{"formula": "Sb2Sc2Se3STe2", "sg": "Cm", "xc": "r2SCAN+D3(BJ)", "hole mass (harmonic mean over directions) [m_e]": 0.477, "highest zone-centre vibration of the computed cell [cm⁻¹]": 282.4, "energy of mixing from SbScSe2Te and SbScS2Te in the Cm structure [meV/atom]": -11.31}